With DFT-r2SCAN, we obtain for Cs$_2$Sb$_2$TeSe$_3$ (#1) a hole mass (harmonic mean over directions) of 2.406 m_e.
With DFT-PBEsol, we obtain for Tl4MnSnF12 (R-3m) (remark: doubtful) an electron effective mass of 7.89 m_e.